DFT results

compound, method, remark, result
PtGe2–InGaAs2(110) interface, r2SCAN with HSE06 band edges, this method failed a lab check: a barrier's change between two contacts on one III–V crystal; this method failed a lab check: a barrier's change between two nitrides or other such compounds on Si or Ge, ΦBn 0.19 eV; ΦBp 0.33 eV
TiAl(101) deposited on La2SiO5(−101) (X1 oxyorthosilicate type), r2SCAN+rVV10 with HSE06 band edges, -, ΦBn 1.90 eV
VRh3(100) contact to CuInTe2(001), r2SCAN+rVV10 with HSE06 band edges, this method failed a lab check: a barrier's change between two metals on one substrate, ΦBn 0.61 eV; ΦBp 0.22 eV
CuAl–Si(001) interface, r2SCAN with HSE06 band edges, this method failed its lab check, ΦBn 0.59 eV; ΦBp 0.53 eV
Au(111) deposited on Bi2O3(−101) (bismite type), r2SCAN+rVV10 with HSE06 band edges, -, ΦBn 2.16 eV
P6/mmm NbAu2(11-20) on P4mm PbTiO3(100), r2SCAN+rVV10 with HSE06 band edges, this method failed a lab check: a barrier's change between two metals on one substrate, ΦBn 0.44 eV; ΦBp 2.42 eV
Sn on GaP(110), r2SCAN with HSE06 band edges, this method failed a lab check: a barrier's change between two contacts on one III–V crystal; this method failed a lab check: a barrier's change between two nitrides or other such compounds on Si or Ge, ΦBn 1.34 eV; ΦBp 0.89 eV
Cmcm ScSi(111) on P-3m1 ZrS2(0001), r2SCAN+rVV10 with HSE06 band edges, this method failed a lab check: a barrier's change between two metals on one substrate, ΦBn 0.24 eV; ΦBp 1.43 eV